[DFT-HSE06] self-trapped holes (a peroxide at charge +2) in amorphous Ga-Zn oxide (Ga:Zn = 1:5), within a few angstroms of a valence-band-edge oxygen atom, originally with zinc neighbors at 1.90, 1.98, 1.98 and 2.01 Å (remark: a learned potential made the glass; not checked against measurements, and a related check on crystals missed; a single hole may be bound too weakly; one site in one model; includes a lasting rearrangement of the glass): effective correlation energy U = -1.02 eV
[HISS] interstitial O atom near the interface of a SiO₂ layer on Si(110), 4.8 Å inside a-SiO₂ from interface 1, Si coordination number 2 (q = 0) and 2 (q = -2) (remark: one site in one model; the defect moves or rebonds away from this site; not converged with the cell's size; its depth differs with its charge; the same calculation in HSE06 missed its lab check): effective correlation energy U (charge -1) = -1.72 eV
[TASK] Al at the Si site near the SiO₂-on-Al₀.₂₅Ga₀.₇₅N polar-face interfaces, a-SiO₂/Al₀.₂₅Ga₀.₇₅N(0001̄) N-face, interface 2, 1.3 Å into the a-SiO₂, site bonded to 1 N and 3 O (remark: one site in one model; involves a charge at which the stack's own anions bond to each other; the same calculation in HSE06 missed its lab check): effective correlation energy U (charge 0) = 0.19 eV
[DFT-r2SCAN] interstitial H near the interface of pseudomorphic In0.5Ga0.5P on GaAs(001), 4.2 Å into the GaAs from interface 1, bonded to 1 As + 1 Ga at charge +1, bonded to 1 Ga at charge -1 (remark: one site in one model; the same calculation in HSE06 missed its lab check): effective correlation energy U (charge 0) = -0.67 eV
[HISS] self-trapped holes (a peroxide at charge +2) in amorphous Ga-Zn oxide (Ga:Zn = 1:1), on atoms within a few Å of an O site at the VBM, initially bonded to Ga (1.85 Å), Zn (1.92 Å) and Zn (2.04 Å) (remark: a learned potential made the glass; not checked against measurements, and a related check on crystals missed; a single hole may be bound too weakly; one site in one model; a lower form of another sort isn't counted): effective correlation energy U = -2.23 eV
[TASK] an N vacancy near the interface of SiO2 on Si3N4 (model 2), 2.2 Å into the amorphous Si3N4 from interface 2, at a site bonded to 3 Si (remark: one site in one model; the defect moves or rebonds away from this site; the same calculation in HSE06 missed its lab check): effective correlation energy U (charge -2) = -1.13 eV
[TASK] V_Ga near the interface of pseudomorphic Al₀.₂₅Ga₀.₇₅N on GaN(0001), 4.2 Å deep on the Al₀.₂₅Ga₀.₇₅N side of interface 1 with Ga-polar (0001) GaN, 4 N neighbours (remark: one site in one model; the defect moves or rebonds away from this site; a broken-symmetry spin state; the same calculation in HSE06 missed its lab check): effective correlation energy U (charge +1) = 0.33 eV
[TASK] H interstitial defect near the SiO₂–GaN(11̄00) interface, depth of 4.6 Å in amorphous SiO₂ from interface 1, 1 O neighbor(s) in charge state +1, 1 Si neighbor(s) in charge state -1 (remark: one site in one model; its depth differs with its charge; the same calculation in HSE06 missed its lab check): effective correlation energy U (charge 0) = -1.31 eV